First-principles data

crystal & system & method & remark & result \\
\hline
wurtzite GaN with Mg on 8.33% of the cation sites and Ta on 4.17% of the cation sites & stress-free, one quasi-random Ga42Mg4Ta2N48 cell, uniform polarization reversal through the layered hexagonal structure & PBEsol & not checked against measurements & ferroelectric switching energy barrier 371.0 meV per formula unit; end-point energy difference of the switching path (final minus initial) at fixed dopant arrangement 3.1 meV per formula unit; ½ΔP on switching, c-axis component 130.4 μC/cm² \\
Pca2₁ HfO2 with 6.25% In on cation sites, compensated by vacancies on 1.56% of O sites & (111) film with ε_xx = ε_yy = 0% in the film plane, one Hf30In2O63 SQS supercell, all polar units switched together via the tetragonal phase & PBEsol & not checked against measurements & ferroelectric switching energy barrier 61.7 meV per formula unit; end-point energy difference of the switching path (final minus initial) at fixed dopant arrangement -0.9 meV per formula unit; ½ΔP on switching, c-axis component 50.5 μC/cm² \\
Pca2₁ Hf0.25Zr0.75O2 with 6.25% Gd on cation sites, compensated by vacancies on 1.56% of O sites & σ = 0, Zr23Hf7Gd2O63 SQS (one configuration), homogeneous P reversal through Pbcm, O anions traversing the metal planes & PBEsol & not checked against measurements & ferroelectric switching energy barrier 137.6 meV per formula unit; end-point energy difference of the switching path (final minus initial) at fixed dopant arrangement 3.0 meV per formula unit; ½ΔP on switching, c-axis component 65.9 μC/cm² \\
polar orthorhombic (Pca21) HfO2 with Ho on 6.25% of the cation sites and compensating vacancies on 1.56% of the O sites & stress-free, one quasi-random Hf30Ho2O63 cell, uniform polarization reversal through the tetragonal structure & LDA & not checked against measurements; the tetragonal structure is distorted & ferroelectric switching energy barrier 60.6 meV per formula unit; end-point energy difference of the switching path (final minus initial) at fixed dopant arrangement 15.7 meV per formula unit; ½ΔP on switching, c-axis component 51.9 μC/cm² \\
Mg and Si co-doped wurtzite AlN (8.33% and 8.33% of cation sites, respectively) & (0001) film, +2% biaxial strain, Al40Mg4Si4N48 SQS cell, homogeneous polarization switching via the h-BN-like structure & PBEsol & not checked against measurements & ferroelectric switching energy barrier 242.2 meV per formula unit; end-point energy difference of the switching path (final minus initial) at fixed dopant arrangement 2.1 meV per formula unit; ½ΔP on switching, c-axis component 124.3 μC/cm² \\
Pca2₁ Hf0.75Zr0.25O2 with 3.12% Ba on cation sites, compensated by vacancies on 1.56% of O sites & zero stress, single Hf23Zr8BaO63 SQS, lowest-energy unconstrained switching path found, 32 f.u. reversed & LDA & not checked against measurements; may be too low & ferroelectric switching energy barrier 50.6 meV per formula unit \\
Ca and Zr co-doped wurtzite GaN (8.33% and 8.33% of cation sites, respectively) & (0001) film, 0% biaxial strain, Ga40Ca4Zr4N48 SQS cell, homogeneous polarization switching via the h-BN-like structure & r2SCAN+rVV10 & not checked against measurements & ferroelectric switching energy barrier 435.0 meV per formula unit; end-point energy difference of the switching path (final minus initial) at fixed dopant arrangement 13.3 meV per formula unit; ½ΔP on switching, c-axis component 123.1 μC/cm² \\
polar orthorhombic (Pca21) ZrO2 with Al on 12.5% of the cation sites and compensating vacancies on 3.12% of the O sites, with the dopants filling adjacent cation planes in turn, normal to the polar phase's c axis & stress-free, Zr28Al4O62 cell, uniform polarization reversal with oxygen crossing the cation planes, through Pbcm & r2SCAN+rVV10 & not checked against measurements; the polar phase is strongly distorted & ferroelectric switching energy barrier 93.9 meV per formula unit; end-point energy difference of the switching path (final minus initial) at fixed dopant arrangement -0.1 meV per formula unit; ½ΔP on switching, c-axis component 75.1 μC/cm² \\
polar orthorhombic (Pca21) Hf0.25Zr0.75O2 with Sc on 6.25% of the cation sites and compensating vacancies on 1.56% of the O sites & stress-free, one quasi-random Zr23Hf7Sc2O63 cell, uniform polarization reversal through the tetragonal structure & HSE06 on r2SCAN+rVV10 geometries & not checked against measurements & ferroelectric switching energy barrier 34.9 meV per formula unit \\
polar orthorhombic (Pca21) ZrO2 with Y on 6.25% of the cation sites and V on 6.25% of the cation sites & stress-free, one quasi-random Zr28Y2V2O64 cell, uniform polarization reversal with oxygen crossing the cation planes, through Pbcm & HSE06 on r2SCAN+rVV10 geometries & not checked against measurements & ferroelectric switching energy barrier 150.6 meV per formula unit \\
Pca2₁ ZrO2 with 6.25% Lu on cation sites, compensated by vacancies on 1.56% of O sites & 0% biaxially strained (111) film, disorder represented by a single Zr30Lu2O63 SQS, concerted polarization flip, polar and spacer layers exchanging roles & HSE06 on r2SCAN+rVV10 geometries & not checked against measurements & ferroelectric switching energy barrier 33.3 meV per formula unit \\
HfO2 in the polar orthorhombic Pca2_1 structure with N substituted on 3.12% and H on 3.12% of the anion sites & Hf32O60N2H2 cell relaxed to zero stress, spatially uniform P reversal passing through the tetragonal configuration & PBEsol & not checked against measurements & ferroelectric switching energy barrier 73.8 meV per formula unit; end-point energy difference of the switching path (final minus initial) at fixed dopant arrangement 14.6 meV per formula unit; ½ΔP on switching, c-axis component 51.0 μC/cm² \\
Pca2₁ Hf0.5Zr0.5O2 with Ge on 3.12% and Ce on 3.12% of the cation sites & zero stress, single Hf15Zr15GeCeO64 SQS, lowest-energy unconstrained switching path found, 32 f.u. reversed & PBEsol & not checked against measurements & ferroelectric switching energy barrier 29.4 meV per formula unit \\
polar orthorhombic (Pca21) ZrO2 with Mg on 6.25% of the cation sites and Ta on 12.5% of the cation sites & stress-free, one quasi-random Zr26Ta4Mg2O64 cell, lowest unconstrained path found for polarization reversal in 32 formula units & HSE06 on r2SCAN+rVV10 geometries & not checked against measurements & ferroelectric switching energy barrier 33.9 meV per formula unit \\
Pca2₁ Hf0.5Zr0.5O2 with 12.5% Gd on cation sites, compensated by vacancies on 3.12% of O sites & (001) film under -2% biaxial strain, one quasirandom Hf14Zr14Gd4O62 supercell, lowest of the unconstrained polarization-reversal paths found, 32 f.u. reversed & r²SCAN & not checked against measurements & ferroelectric switching energy barrier 54.8 meV per formula unit \\
wurtzite AlN with Mg on 8.33% of the cation sites and Zr on 8.33% of the cation sites & (0001) film at +1% biaxial strain, one quasi-random Al40Mg4Zr4N48 cell, lowest unconstrained path found for polarization reversal in 48 formula units & LDA & not checked against measurements & ferroelectric switching energy barrier 74.9 meV per formula unit \\
Zn and Hf co-doped wurtzite GaN (16.7% and 16.7% of cation sites, respectively) & (0001) film, +2% biaxial strain, Ga32Zn8Hf8N48 SQS cell, homogeneous polarization switching via the h-BN-like structure & HSE06 on r2SCAN+rVV10 geometries & not checked against measurements & ferroelectric switching energy barrier 296.6 meV per formula unit \\
polar orthorhombic (Pca21) HfO2 with Ce on 12.5% of the cation sites & (111) film at -2% biaxial strain, one quasi-random Hf28Ce4O64 cell, lowest unconstrained path found for polarization reversal in 32 formula units & HSE06 on r2SCAN+rVV10 geometries & not checked against measurements; the saddle is unconfirmed & ferroelectric switching energy barrier 18.3 meV per formula unit \\
Pca2₁ ZrO2 with 12.5% Ce on the cation sites & +2% biaxially strained (111) film, disorder represented by a single Zr28Ce4O64 SQS, concerted polarization flip, polar and spacer layers exchanging roles & r2SCAN+rVV10 & not checked against measurements & ferroelectric switching energy barrier 16.9 meV per formula unit; end-point energy difference of the switching path (final minus initial) at fixed dopant arrangement 5.5 meV per formula unit; ½ΔP on switching, c-axis component 42.0 μC/cm²; spontaneous polarization P_s perpendicular to the film plane 23.9 μC/cm² \\
o-ZrO2 (Pca2₁, polar) & (101) film, -3% biaxial strain, lowest-barrier unconstrained switching path found, 32 f.u. & PBEsol & not checked against measurements & ferroelectric switching energy barrier 26.6 meV per formula unit \\
Pca2₁ Hf0.5Zr0.5O2 with 6.25% Ca on cation sites, compensated by vacancies on 3.12% of O sites & (001) film under +2% biaxial strain, one quasirandom Hf15Zr15Ca2O62 supercell, lowest of the unconstrained polarization-reversal paths found, 32 f.u. reversed & r2SCAN+rVV10 & not checked against measurements; its saddle is one of uniform reversal & ferroelectric switching energy barrier 32.0 meV per formula unit \\
Pca2₁ HfO2 with 6.25% Pr on cation sites, compensated by vacancies on 1.56% of O sites & σ = 0, Hf30Pr2O63 SQS (one configuration), homogeneous P reversal through Pbcm, O anions traversing the metal planes & HSE06 on r2SCAN+rVV10 geometries & not checked against measurements & ferroelectric switching energy barrier 180.5 meV per formula unit \\
Pca2₁ HfO2 with 6.25% Tb on cation sites, compensated by vacancies on 1.56% of O sites & no applied stress, Hf30Tb2O63 quasirandom supercell (one configuration), homogeneous reversal via polar-spacer layer interchange & r²SCAN & not checked against measurements; another path to the same state is lower & ferroelectric switching energy barrier 67.7 meV per formula unit \\
B and Gd co-doped wurtzite AlN (8.33% and 8.33% of cation sites, respectively) & stress-free, single Al40B4Gd4N48 special quasirandom structure, collective polarization reversal through the hexagonal-BN-like intermediate & HSE06 on r2SCAN+rVV10 geometries & not checked against measurements & ferroelectric switching energy barrier 286.7 meV per formula unit \\